DFT results

| Crystal | System | Functional | Remark | Result |
|---|---|---|---|---|
| cubic O3Y2 | silicon at the yttrium position adjacent to aluminum at the yttrium position, charge -1, C1 symmetry, further mode above the host's phonon bands: the only one, largest on an O with 3 Y as neighbours | r2SCAN meta-GGA | the structure may be metastable in r2SCAN | harmonic wavenumber 656 cm-1 |
| gas-phase reaction Y(vinyl)Cl2 → YCl2 + vinyl | - | a collision-limit estimate on ωB97M(2)//PBE0-D3(BJ) | not checked against measurements | log10 of an upper bound on the high-pressure rate constant in s⁻¹ (200 °C) -19.0; log10 of an upper bound on the high-pressure rate constant in s⁻¹ (300 °C) -12.5; log10 of an upper bound on the high-pressure rate constant in s⁻¹ (400 °C) -7.9 |
| amorphous In-Ga-Zn oxide (In:Ga:Zn = 5:1:6) | O atom (neighbours In at 2.10 Å (which has 4 O), Zn at 2.14 Å (5 O), In at 2.16 Å (5 O), Zn at 2.24 Å (5 O)), defect-free, quenched sample 2, 1 eV broadening, energy scale calibrated to ZnO's measured peak | r²SCAN with a full core hole | such values missed their lab check; a learned potential made the glass | onset of the O K-edge absorption (where the cross-section reaches 0.25 Mb) 531.25 eV; centroid of the O K-edge absorption (over 528 to 548 eV) 537.94 eV; peak energy of the O K-edge absorption (1st of 2 peaks) 533.7 eV; peak energy of the O K-edge absorption (2nd of 2 peaks) 537.6 eV |
| shorted capacitor of wurtzite Al0.67Sc0.33N (0001) on Pt(111) and under Al(111) | 8 cation planes thick, ordered alloy with zigzag chains of the rarer cation, fcc Pt and fcc Al strained to fit the film, abrupt single-domain model, polarized toward the top interface | LDA on r²SCAN+rVV10 geometries | the same calculation in HSE06 missed its lab check | electron barrier (interface that the polarization points away from) 1.39 eV; electron barrier (interface that the polarization points toward) 0.68 eV; hole barrier (interface that the polarization points away from) 1.18 eV; hole barrier (interface that the polarization points toward) 1.89 eV |
| amorphous InGaO_x (In/Ga = 3/1) | O atom (bonded to 3 In and 1 Ga; to 2 In and 1 Ga without the defect; 2.75 Å from the defect) at interstitial H (charge -1; as H on metal; nearest metals In at 1.7 Å, Ga at 2.3 Å, In at 3.0 Å, Ga at 3.2 Å and Ga at 3.2 Å) | r2SCAN meta-GGA | such values missed their lab check; a learned potential made the glass; the structure isn't a minimum in HSE06; usually not the lowest form at this charge; includes a lasting rearrangement of the glass | quadrupole coupling C_Q of ¹⁷O -3.22 MHz; field-gradient asymmetry η 0.68 |
| gas-phase reaction YCl2(NHtBu) → YCl2 + NHtBu | - | PBE0-D3(BJ) | not checked against measurements | bond dissociation enthalpy at 298 K 386.7 kJ/mol; reaction entropy at 298 K and 1 bar 180 J/(mol K) |
| bare amorphous InGaZnO4 | etch step COF2(g) → COF (on 1 Ga and 1 O) + F (on 2 Zn) (COF2 breaking its C-F bond), 1.16 nm² cell | r²SCAN+rVV10 | one patch of a glass that a learned potential made; the saddle covers only a later part of the step | zero-point correction to the transition-state energy (relative to the separated reactants) 0.06 eV |
| aqueous [ReO4]⁻ ion | singlet tetrahedral complex | B3LYP-D4/C-PCM with no outer waters | - | zero-point energy 31.3 kJ/mol; harmonic wavenumber of the symmetric stretch of the bonds to Re 987 cm-1; coordination number of Re 4 |